Simulation summary

formula & case & theory & remark & result \\
\hline
gaseous Te(vinyl)2 & name: divinyltellurium & binary-encounter-Bethe (BEB) theory on G0W0 levels//ωB97X-D3(BJ) & this method missed its lab check & peak total electron-impact ionisation cross-section 16.2 Å² \\
amorphous indium-gallium oxide (2:1 In:Ga) & O atom (bonded to 3 In and 1 Ga; 3.20 Å from the defect) at an O vacancy with one H 4.4 Å away (charge +1; as H on metal; the missing O was bonded to 1 In and 2 Ga; the metals nearest to the vacant site are Ga at 2.1 Å, Ga at 2.5 Å, In at 2.7 Å, In at 3.1 Å and Ga at 3.2 Å) & LAK on r2SCAN geometries & such values missed their lab check; a learned potential made the glass & C_Q(¹⁷O) -2.88 MHz \\